DFT results

Compound, Space group, System, Method, Magnetic moment per atom [Bohr magnetons per atom]
AuMnSb, I-4m2, -, LDA (VWN), 0.00
MnFe2Co, Cmmm, +3% biaxial strain parallel to (100), rVV10, 1.77